Simulation summary

| formula | space group | system | theory | remark | gallium-69 contact hyperfine constant [MHz] | dipolar hyperfine coupling T(⁶⁹Ga) (A∥ = A_iso + 2T) [MHz] |
|---|---|---|---|---|---|---|
| beta-gallium sesquioxide | C2/m, monoclinic | substitutional magnesium on the gallium site, charge +1, spin 1, on the Ga site with 6 O at a mean 2.00 Å, about C1 symmetry, nucleus: Ga with 4 O at 1.81 to 1.90 Å, 4.58 Å from the atom with the most spin | HSE | the isotropic part lacks core polarization | -27.7 | -0.35 |
| wurtzite gallium mononitride | P6₃mc, hexagonal | substitutional silicon on the gallium site adjacent to a gallium monovacancy, charge -1, spin 1/2, about C1 symmetry, nucleus: Ga with 4 N at 1.92 to 1.96 Å, 1.92 Å from the atom with the most spin, the higher in isotropic coupling's size of 2 such | PBEsol on HSE06 geometries | the isotropic part lacks core polarization | -75.7 | 1.06 |
| indium gallium zinc oxide (InGaZnO₄) | P2/m, monoclinic | substitutional lithium on the zinc site adjacent to substitutional nitrogen on the oxygen site, Ga and Zn ordered in rows, charge -1, spin 1/2, on the O site with 2 Ga and 2 Zn at a mean 2.03 Å, about Cs symmetry, nucleus: Ga with 4 O at 1.88 to 2.09 Å and 1 N at 1.90 Å, 1.9 Å from the atom with the most spin, mean of 2 alike | r2SCAN on HSE06 geometries | the isotropic part lacks core polarization; in a test radical the isotropic part was over 25% off the all-electron value | -136 | 1.64 |
| zinc-blende gallium monoarsenide | - | substitutional nitrogen on the arsenic site adjacent to an arsenic monovacancy, charge 0, spin 1/2, about C1 symmetry, nucleus: Ga with 1 N at 2.07 Å and 2 As at 2.56 Å, with the most spin | DD-PBE0 on HSE06 geometries | this charge is never the stable one; the isotropic part lacks core polarization | 2142 | 57.0 |
| 3C-gallium monophosphide | - | interstitial gallium, charge +2, spin 1/2, about Td symmetry, nucleus: Ga with 4 P at 2.34 to 2.45 Å, 4.86 Å from the atom with the most spin, mean of 4 alike | r2SCAN on HSE06 geometries | the isotropic part lacks core polarization; in a test radical the isotropic part was over 25% off the all-electron value | 176 | 17.8 |